DFT results

Within LDA on r2SCAN+rVV10 geometries, a polar o-phase (Pca21) HfO₂ (111) film with 5 layers of metal ions and vacuum on both sides (polar c axis, coverage of 3 NH₃ per 45 Å² on each face) (remark: not checked against measurements; includes the effect of the field from its faces' net charge) is found to have an excess energy per surface area (mean of both faces, relative to the crystal and free NH3 at 0 K) of 0.177 J/m², an energy relative to the bulk monoclinic (P21/c) phase and free NH3 at 0 K of 98.1 meV per cation and an energy change from the bare film (per NH3 taken up, negative if favorable) of -1.394 eV.